Computed values

According to r²SCAN, ScGaAl₂N₄ (space group Cmmm) (+2.4% [100] uniaxial strain) has a volume per atom of 9.5 Å3/atom.
According to PBEsol, ScCo₂Al (space group Fm3̄m) has a volume per atom of 12.8 Å3/atom.
At the PBEsol level, PbZn₃Se₂STe (space group Cm) shows a volume per atom of 25.1 Å3/atom.
At the PBEsol level, WNbMoAl (space group P4mm) shows a volume per atom of 15.9 Å3/atom.